1. (103) AlPd4Sr surface (P4/mmm): r²SCAN WF 3.64 eV
2. (10-15) BHf2N surface (P63/mmc): r²SCAN WF 4.07 eV
3. Mn5Si (C2/m), (310) surface: r²SCAN WF 4.54 eV
4. (21-30) CLa3Sb surface (P63/mmc): r²SCAN WF 2.85 eV
5. (012) BaIn4Ir surface (Pmma): r²SCAN WF 3.62 eV
6. (0001) C2O2ScZr2 surface (R-3m): r²SCAN WF 5.48 eV
7. (201) GaPtSi surface (P4/nmm): r²SCAN WF 4.76 eV
8. (112) cobalt distannide surface (I4/mcm): r²SCAN WF 4.44 eV
9. (10-17) AgBi2Te4 surface (R-3m): LDA WF 5.03 eV
10. Fe2CoPt (P4/mmm), (101) surface: r²SCAN WF 4.54 eV
11. (010) Si9Sn surface (Imm2): r²SCAN WF 4.63 eV
12. (100) zirconium monogermanide surface (P213): r²SCAN WF 4.37 eV
13. (11-20) HfSc surface (P-6m2): r²SCAN WF 3.19 eV
14. (001) BaGe2Ni2 surface (I4/mmm), spin polarisation off: r²SCAN+rVV10 WF 1.55 eV
15. (100) N5Ti4 surface (I4/m): r²SCAN WF 4.30 eV
16. (010) Al4Au2CoOsRu surface (Cmcm), spin polarisation off: r²SCAN WF 5.21 eV
17. (100) GaHf3Pt3Sn2 surface (Imm2): r²SCAN WF 4.22 eV
18. Ti4Sn2C3 (P-3m1), (0001) surface: r²SCAN WF 5.00 eV
19. (310) Mo3Sc surface (Fm-3m): r²SCAN WF 3.51 eV
20. (311) GaRu2Sc surface (Fm-3m): r²SCAN WF 3.47 eV
21. (01-12) Al2FeOs2Ti surface (P-3m1): r²SCAN WF 4.83 eV
22. (10-10) B2N2SnZr4 surface (P63mc): r²SCAN WF 3.51 eV
23. (100) Ag15Ge2N32P15 surface (I-4): r²SCAN WF 5.59 eV
24. (110) LiPt2Ti surface (Fm-3m): GGA-PBEsol WF 4.34 eV